{"compound": "BiSbSeS₂", "space_group": "R3m", "method": "rev-vdW-DF2", "volume [Å³/atom]": 26.0}
{"compound": "IrTe₂", "space_group": "C2/m", "method": "PBEsol", "shortest distance between two atoms [Å]": 2.596}
{"compound": "B₃N₂P", "space_group": "Cm", "method": "PBEsol", "calculated widest gap near the Fermi level [eV]": 1.011, "calculated gap between filled and empty levels [eV]": 1.011}
{"compound": "BaN2", "space_group": "C2/c", "system": "C substituting for N, 1 in 16", "method": "r²SCAN", "substitution energy [eV]": 0.02}
{"compound": "(010)-oriented TaScO₄ surface", "space_group": "P1̄", "system": "15.3 Å thick", "method": "PBEsol", "surface energy [J/m2]": 1.93}
{"compound": "(010)-oriented Ge₂Sb₂Te₅ surface", "space_group": "Cm", "system": "6.0 Å thick", "method": "PBEsol", "surface energy [J/m2]": 0.18}
{"compound": "Nb2WMo2", "space_group": "C2/m", "system": "(110) surface, 8.5 Å film", "method": "revPBE", "calculated band gap [eV]": 0.00}
{"compound": "In₂SiGeO₇", "space_group": "Cm", "method": "MACE-MPA-0 (machine-learned potential)", "bulk modulus [GPa]": 129}
{"compound": "GaSc₂N₃", "space_group": "I4/mmm", "method": "PBEsol", "lattice constant a [Å]": 3.126, "lattice constant c [Å]": 13.15, "density [g/cm³]": 5.210, "mean distance to the nearest neighbour [Å]": 2.153, "shortest distance between two atoms [Å]": 2.148}
{"compound": "(010)-oriented NiScSi surface", "space_group": "Pnma", "system": "8.0 Å thick", "method": "PBE", "surface energy [J/m2]": 1.83}
{"compound": "(111)-oriented vacancy-ordered double perovskite SnCs₂Br₆ surface", "system": "12.5 Å thick", "method": "r²SCAN", "electron affinity [eV]": 4.52}
{"compound": "SnO", "space_group": "Pmn2₁", "system": "sheet, 2-layer stack", "method": "PBE+D3(BJ)", "electron affinity [eV]": 3.14, "lab value": "SnO (P4/nmm): electron affinity 3.8 eV (printed film about 4 nm thick, UPS)"}